Simulation summary

Cs2HgS (Fm-3m) by AFQMC on cohesion (with the RPA's size correction) => AFQMC atomization energy per atom 2.11 eV per atom, relative correlation contribution to the cohesive energy 55 %
Al₂FeTa (C2/m, #12) by DFT-r2SCAN => largest atomic magnetic moment 2.15 μ_B, magnetisation μ0M 0.00 T, unsigned degree of spin polarisation at EF 0.00 %, ferromagnetic stabilization energy relative to the lowest competing magnetic order -27.2 meV per magnetic atom
1T-S₂V by r2SCAN+D4 => volume 17.7 Å³ per atom
ILi (P6₃/mmc, #194) by DFT-r2SCAN => bulk modulus K 21 GPa; vs observed: ILi (rocksalt, Fm-3m): bulk modulus = 19.2 GPa (298 K, room-temperature data)
Ti2Si2O7 (P-1) by r2SCAN+U => ρ 3.59 g/cm^3, formation energy with respect to competing phases 1 meV/atom
BiO₆Y₃ (R-3, #148) by r2SCAN+rVV10 => E_f -3.24 eV per atom
HoMnPS (P-3m1) by r2SCAN+rVV10 => volume 21.6 Å³ per atom
La₂Te₅V (P4/mmm, #123) by r2SCAN+rVV10 => total magnetic moment per atom 0.00 μ_B/atom
O₃Te (C2, #5) by DFT-r2SCAN => ε∞ (r2SCAN) 6.09
FOV (P2₁, #4) by r2SCAN+U => shear modulus of elasticity 84 GPa, modulus of elasticity in tension 215 GPa
C₃Mo₂Re (P-62m, #189) by DFT-r2SCAN => shear modulus of elasticity 283.9 GPa, modulus of elasticity in tension 686 GPa
B₂C₂Mg (Pnnm, #58) by r2SCANh => total magnetic moment per atom 0.00 μ_B/atom
Ag₂CF₆O₂Rh(001) surface (P-1, #2) by DFT-r2SCAN => surface formation energy 0.06 J m-2
O₂PtV (C2/m, #12) by r2SCAN+U => ρ 10.14 g/cm^3, formation energy with respect to competing phases 150 meV/atom, electronic density of states at the Fermi level N(EF) 0.11 per eV per atom
C₅H₄(10-1) surface (P2₁/m, #11) by r2SCAN+rVV10 => surface formation energy 0.16 J m-2
AgF₃Pd (R-3c, #167) by DFT-r2SCAN => total magnetic moment per atom 0.00 μ_B/atom